Zr26Ni27Sn27 (F-43m) by r2SCAN => formation energy -0.70 eV/atom
Zn16ReP7N24 (P1) by r2SCANh => formation energy -0.45 eV/atom
MnN (P4/mmm) by r2SCAN => formation energy -0.57 eV/atom
Y2Al2C3 (R-3m) by r2SCAN => formation energy -0.48 eV/atom
HgV2O6 (Ccce) by r2SCAN+rVV10 => formation energy -1.94 eV/atom
TaO(PO4) (Pna21) by r2SCAN => formation energy -2.81 eV/atom
Ce7Y2Pt2Pa2O24 (Imm2) by r2SCAN => formation energy -3.43 eV/atom
Li2Mg3ZrO6 (C2/m) by HSE06 => formation energy -2.81 eV/atom
RbBa2YTe4 (Cmmm) by r2SCAN+rVV10 => formation energy -1.86 eV/atom
GaSi3Se (R3m) by HSE06+D3 => formation energy -0.27 eV/atom
Y3Ga4IrO12 (Ia-3) by r2SCAN => formation energy -2.61 eV/atom
YScS3 (Pnma) by r2SCAN+rVV10 => formation energy -2.33 eV/atom